Simulation summary

When the neutral V$_\text{S}$ defect (site 2 of 4) in Cu$_{4}$MnSi$_{2}$S$_{7}$ [P1, #1] (28 atoms/cell) is calculated with PBEsol+DMFT, the largest lasting moment of a d shell in the paramagnet is 4.808 μB and the largest instantaneous moment of a d shell is 4.829 μB.
When the Zn$_\text{Co}$ defect (next to 4 Co and 8 Ni) in Co$_{3}$Ni$_{4}$ [I4/mmm, #139] (16.7% Zn substitution) is calculated with PBEsol+DMFT, the largest lasting moment of a d shell in the paramagnet is 1.282 μB and the largest instantaneous moment of a d shell is 1.697 μB.
When HfZrTiPtAu2Al3 [Pm] is calculated with PBEsol+DMFT, the largest lasting moment of a d shell in the paramagnet is 0.154 μB, the largest instantaneous moment of a d shell is 1.615 μB and the mass enhancement of the quasiparticles is 1.079.
When Fe6Pd8CoNi [Cmmm] is calculated with PBEsol+DMFT, the largest lasting moment of a d shell in the paramagnet is 2.860 μB and the largest instantaneous moment of a d shell is 2.993 μB.
We ran PBEsol+DMFT on paramontroseite VO$_{2}$ [Pnma, #62] and found that its largest lasting moment of a d shell in the paramagnet is 0.707 μB, its largest instantaneous moment of a d shell is 1.587 μB and its mass enhancement of the quasiparticles is 2.097.
We ran PBEsol+DMFT on the (10$\bar{1}$0) facet of Zr$_{2}$Co$_{3}$Al [P6$_{3}$/mmc, #194] (8.7 Å thin film) and found that its largest lasting moment of a d shell in the paramagnet is 0.460 μB, its largest instantaneous moment of a d shell is 1.490 μB and its mass enhancement of the quasiparticles is 1.369.
We ran PBEsol+DMFT on MnS$_{6}$F$_{2}$ [C2/m, #12] (remark: not the ground state) and found that its largest lasting moment of a d shell in the paramagnet is 4.900 μB and its largest instantaneous moment of a d shell is 4.910 μB.
When the (001) surface of Co8Al [I4/mmm] (7.0 Å film) is calculated with PBEsol+DMFT, the largest lasting moment of a d shell in the paramagnet is 1.424 μB, the largest instantaneous moment of a d shell is 1.803 μB and the mass enhancement of the quasiparticles is 3.744.
We ran PBEsol+DMFT on the Sn$_\text{Si}$ defect in CrMnIrSi [F$\bar{4}$3m, #216] (1 in every 8 substituted) and found that its largest lasting moment of a d shell in the paramagnet is 3.464 μB and its largest instantaneous moment of a d shell is 3.648 μB.
We ran PBEsol+DMFT on Mg$_{2}$MnSe$_{3}$ [Imm2, #44] (remark: not the ground state) and found that its largest lasting moment of a d shell in the paramagnet is 4.836 μB and its largest instantaneous moment of a d shell is 4.853 μB.
We ran PBEsol+DMFT on AgCo$_{4}$MnTe$_{8}$ [F$\bar{4}$3m, #216] and found that its largest lasting moment of a d shell in the paramagnet is 3.851 μB and its largest instantaneous moment of a d shell is 3.947 μB.
When Pd substituting for Cu in Pt7Cu [Fm-3m] (1 in 4) is calculated with PBEsol+DMFT, the largest lasting moment of a d shell in the paramagnet is 0.103 μB and the largest instantaneous moment of a d shell is 0.735 μB.
When Hf$_{3}$VN$_{4}$ [R$\bar{3}$m, #166] is calculated with PBEsol+DMFT, the largest lasting moment of a d shell in the paramagnet is 0.661 μB and the largest instantaneous moment of a d shell is 1.853 μB.
When the Ga$_\text{Mn}$ defect in MnIn$_{2}$GeO$_{6}$ [R3, #146] (1 in every 4 substituted) is calculated with PBEsol+DMFT, the largest lasting moment of a d shell in the paramagnet is 4.837 μB and the largest instantaneous moment of a d shell is 4.854 μB.
We ran PBEsol+DMFT on O substituting for F in RuAgF6 [P-31c] (8.33% O) and found that its largest lasting moment of a d shell in the paramagnet is 2.708 μB and its largest instantaneous moment of a d shell is 2.905 μB.
We ran PBEsol+DMFT on Ni substituting for Si in Mg2SiO4 [Cmc21] (1 in 6) and found that its largest lasting moment of a d shell in the paramagnet is 0.022 μB and its largest instantaneous moment of a d shell is 1.163 μB.